Within r2SCAN meta-GGA, orthorhombic CsLi4Cl5 in Amm2 (remark: without LO-TO splitting) is found to have a top optical phonon of 414 cm-1.